Simulation summary

gaseous ZnEt(SH), name: ethyl(sulfanyl)zinc by binary-encounter-Bethe (BEB) theory on G0W0 levels//ωB97X-D3(BJ) (remark: not checked against measurements) → E(σ_max) for electron-impact ionization 72 eV
gaseous In(NEtMe)3, name: tris(ethylmethylamido)indium by binary-encounter-Bethe (BEB) theory on G0W0 levels//ωB97X-D3(BJ) (remark: not checked against measurements) → E(σ_max) for electron-impact ionization 74 eV
gaseous Mg(EtCp), name: (ethylcyclopentadienyl)magnesium by binary-encounter-Bethe (BEB) theory on G0W0 levels//ωB97X-D3(BJ) (remark: not checked against measurements) → E(σ_max) for electron-impact ionization 65 eV
gaseous Si(OH)(OEt), name: ethoxo(hydroxo)silicon by binary-encounter-Bethe (BEB) theory on G0W0 levels//ωB97X-D3(BJ) (remark: not checked against measurements) → E(σ_max) for electron-impact ionization 77 eV
gaseous SiH(NSi2H6), name: (disilylamido)hydridosilicon by binary-encounter-Bethe (BEB) theory on G0W0 levels//ωB97X-D3(BJ) (remark: not checked against measurements) → E(σ_max) for electron-impact ionization 61 eV
gaseous ZnF(acac), name: (acetylacetonato)fluorozinc by binary-encounter-Bethe (BEB) theory on G0W0 levels//ωB97X-D3(BJ) (remark: not checked against measurements) → E(σ_max) for electron-impact ionization 94 eV
gaseous BN, name: boron mononitride by binary-encounter-Bethe (BEB) theory on G0W0 levels//ωB97X-D3(BJ) (remark: not checked against measurements) → E(σ_max) for electron-impact ionization 75 eV
gaseous Mg(OEt)2, name: diethoxomagnesium by binary-encounter-Bethe (BEB) theory on G0W0 levels//ωB97X-D3(BJ) (remark: not checked against measurements) → E(σ_max) for electron-impact ionization 75 eV